Simulation summary

Formula & Symmetry & Method & Surface energy [J/m2] \\
\hline
C₆N₆O₃(110) surface & P2₁, #4 & r2SCAN+rVV10 & 0.18 \\